Simulation summary

Sn5P12S5 (P21), (001) surface
functional: r2SCAN+rVV10
surface energy: 0.21 J/m²

YAc3Be4O10 (P1), (110) surface
functional: r2SCAN meta-GGA
surface energy: 1.16 J/m²

nitrogen trifluoride (R3m, rhombohedral), (32-51) facet
functional: r2SCAN meta-GGA
surface energy: 0.02 J/m²

BaIrSi3 (I4mm), (112) surface
functional: r2SCAN meta-GGA
surface energy: 0.94 J/m²

ordered TaGe0.5Si1.5 (P4mm, tetragonal), (101) facet
functional: r2SCAN meta-GGA
surface energy: 2.06 J/m²

ZnGa2GeN4 (I-4, tetragonal), (100) facet
functional: r2SCAN meta-GGA
surface energy: 2.77 J/m²

aluminum arsenate (I41md, tetragonal), (110) facet
functional: r2SCAN meta-GGA
surface energy: 1.09 J/m²

Pb4La4Ti7O24 (P3), (10-12) surface
functional: r2SCAN meta-GGA
surface energy: 1.02 J/m²

MnIn (P4/mmm, tetragonal), (110) facet
functional: r2SCAN meta-GGA
surface energy: 0.92 J/m²

MoAlP (P4/nmm), (001) surface
functional: r2SCAN meta-GGA
surface energy: 1.13 J/m²

Ba3Pd2S (P63/mmc), (10-10) surface
functional: r2SCAN meta-GGA
surface energy: 0.48 J/m²

Sr6CBi2 (Fm-3m, cubic), (110) facet
functional: r2SCAN meta-GGA
surface energy: 0.56 J/m²

GaAl2Sb3 (Cc, monoclinic), (33-1) facet
functional: r2SCAN+rVV10
surface energy: 0.74 J/m²

La2Si7C5N4F2 (Cmc21, orthorhombic), (100) facet
functional: r2SCAN meta-GGA
remark: may be polar
surface energy: 3.57 J/m²

Rb10Pt9S14 (R3m), (0001) surface
functional: r2SCAN meta-GGA
remark: may be polar
surface energy: 0.15 J/m²

NaSiAsS (Amm2, orthorhombic), (106) facet
functional: r2SCAN+rVV10
surface energy: 0.19 J/m²

LuHfAu4 (P4/mmm, tetragonal), (110) facet
functional: r2SCAN meta-GGA
surface energy: 1.23 J/m²

SrBe4ZrO7 (P63mc), (21-30) surface
functional: r2SCAN meta-GGA
surface energy: 1.64 J/m²

K2NaAgAl4S8 (P21/c, monoclinic), (011) facet
functional: r2SCAN+rVV10
remark: may be polar
surface energy: 0.69 J/m²

Li4CuAgSb2 (P-4m2, tetragonal), (101) facet
functional: r2SCAN+rVV10
remark: may be polar
surface energy: 0.65 J/m²

Y2ThGe4Si8O4 (R-3m, rhombohedral), (0001) facet
functional: r2SCAN meta-GGA
surface energy: 0.99 J/m²

Ra2GeO4 (Pnma, orthorhombic), (100) facet
functional: r2SCAN meta-GGA
surface energy: 0.70 J/m²

GdBiFe2O6 (Pmn21, orthorhombic), (210) facet
functional: r2SCAN meta-GGA
surface energy: 0.94 J/m²

LiCdGa3As4 (P-43m, cubic), (110) facet
functional: r2SCAN+rVV10
surface energy: 0.66 J/m²

MgHf5N6 (C2/m, monoclinic), (10-1) facet
functional: r2SCAN meta-GGA
surface energy: 1.64 J/m²

SrSbO3 (R-3, rhombohedral), (11-20) facet
functional: r2SCAN meta-GGA
surface energy: 0.22 J/m²

Cu3VO4 (I-42m), (101) surface
functional: r2SCAN+U
remark: perhaps lowered by a distortion
surface energy: 0.56 J/m²

SrOs2RhIrB4 (P2, monoclinic), (30-1) facet
functional: r2SCAN meta-GGA
surface energy: 1.94 J/m²

ordered Mg0.5Cd0.5I2 (I-4, tetragonal), (211) facet
functional: r2SCAN+rVV10
surface energy: 0.32 J/m²

AlGe2Si2As (Imm2), (010) surface
functional: r2SCAN meta-GGA
surface energy: 0.85 J/m²

CuNbO3 (R-3c, rhombohedral), (10-11) facet
functional: r2SCAN meta-GGA
surface energy: 0.78 J/m²

ordered Hf1.5Zr1.5N4 (Pmmn, orthorhombic), (021) facet
functional: r2SCAN meta-GGA
remark: may be polar
surface energy: 1.94 J/m²